DFT results

formula	symmetry	system	functional	remark	result
As1 In3 Se6	P-1	-	r²SCAN+rVV10	-	modulus of elasticity in shear 11 GPa; Young's modulus E 28 GPa
Ca3Hf7C5O3N2	P4/mmm	-	r²SCAN	-	density ρ 9.89 g/cm³; formation energy with respect to competing phases 69 meV atom⁻¹; cohesion energy 7.21 eV atom⁻¹; DOS at EF 0.15 per eV per atom
Zn3V2O8	P21/c	-	r²SCAN	-	modulus of elasticity in shear 27 GPa; Young's modulus E 70 GPa
LaNd2O4	R-3m	-	r²SCAN	-	density ρ 7.21 g/cm³; formation energy with respect to competing phases 93 meV atom⁻¹; DOS at EF 0.28 per eV per atom
AlSiTe3	P-31m	-	HSE	-	computed Eg (direct) 1.86 eV
As1 Os1 Se1	P21/c	-	r²SCAN+rVV10	-	modulus of elasticity in shear 115 GPa; Young's modulus E 283 GPa
Ca3In2Si3O12 garnet	-	H interstitial (H_{i})	r²SCAN	-	binding energy for single-H insertion -2.62 eV; partial atomic volume of a single added H atom 11.7 Å³; net spin moment change of the simulation cell after inserting one hydrogen atom 1 Bohr magnetons
Ge2 P6 Sn5 Zn3	I-43m	-	r²SCAN	-	magnetization M 0.00 μ_B/atom
RbHf2ZrNbN5	R3m	-	r²SCAN	-	dominant facet family's share of the equilibrium crystal shape (ECS) area 60 %; equilibrium crystal shape (ECS) elongation 1; equilibrium crystal shape (ECS) sphericity Ψ 0.66; 5 nm particle formation energy -1.433 eV atom⁻¹
Pd1 Sr1	Fm-3m	-	r²SCAN+rVV10	-	modulus of elasticity in shear 15 GPa; Young's modulus E 40 GPa
B13 C3 N12	P-6	-	r²SCAN	-	density ρ 2.15 g/cm³; formation energy with respect to competing phases 96 meV atom⁻¹; cohesion energy 6.83 eV atom⁻¹
C1 N4 Zr2	P-3m1	-	HSE	-	computed Eg (direct) 3.34 eV; density ρ 4.77 g/cm³; formation energy with respect to competing phases -42 meV atom⁻¹
Cs7In8Sb8As3Te	P21	-	r²SCAN+rVV10	-	magnetization M 0.00 μ_B/atom
Dy2Mg2NiCuBi4	R3m	(10-116) surface	r²SCAN	-	r2SCAN energy change on adsorption of H2 without dissociation -0.65 eV
CsCl-type RuSi	Pm-3m	(211) surface	r²SCAN	-	surface energy 1.99 J/m^2
Li1 N1 Pd2 Zr3	Fd-3m	-	r²SCAN	-	specific surface energy of the easiest face in its most favourable termination 1.08 J/m^2; work function of the most stable termination of the lowest-energy surface 2.98 eV
Cu48 Ge7 Tc1	Pmm2	-	r²SCAN	-	bulk modulus K 155 GPa
Mo5 Re1 Sb1 Te7	P1	-	r²SCAN	-	computed bandgap energy 0.00 eV
Mg1 O4 Ti2(130) slab	Cmcm	-	r²SCAN	-	r2SCAN energy change on adsorption of N2 without dissociation -0.91 eV
CsRb3Cd4Cl12	Pm	-	r²SCAN+rVV10	-	computed bandgap energy 4.35 eV
B1 Ba12 Ca7 Mo8 O48 Sr4	P1	-	HSE	the magnetic order is undecided	maximum local moment m_max 0.46 Bohr magnetons; spontaneous magnetization 0.01 T
Nb2 O11 Sr6	P1	-	r²SCAN+rVV10	-	modulus of elasticity in shear 50 GPa; Young's modulus E 129 GPa
AgBe2InTe4	I-4	-	HSE	-	computed bandgap energy 1.64 eV
C2 Ga1 Hf2 Ta1	P-3m1	-	r²SCAN	-	bulk modulus K 179 GPa